crystal; space group; functional; remark; magnetization M [μB per atom]
trigonal rubidium hexafluoroplatinate(IV); P-3m1, No. 164; r2SCAN+rVV10; -; 0.0
CaTiN2; P4/nmm; PBE; -; 0.0
orthorhombic RbAcCdTe3; Cmcm, No. 63; r2SCAN; -; 0.0
monoclinic CsFeZnP2; P2_1/c, No. 14; PBE; -; 0.0
tetragonal LiMgNi4Ge2; P4/mmm, No. 123; r2SCAN; -; 0.0
monoclinic NaMoO2; C2/m, No. 12; r2SCAN; -; 0.0
xenotime-type europium(III) phosphate; -; r2SCAN; the magnetic order is undecided; 1.0
cubic LiZrPtZn; F-43m, No. 216; PBEsol; -; 0.0